Simulation summary

Calculations on AlPd$_{2}$Ta (P4/mmm) (ε$_{biax}$ = +2% in the (001) plane) with HSE06 yield a cell volume per atom of 15 Å³ per atom. Calculations on RuMoNbTi (F$\bar{4}$3m) with BEEF-vdW (remark: without LO-TO splitting) yield a highest-frequency Γ mode without LO–TO splitting of 257 cm-1.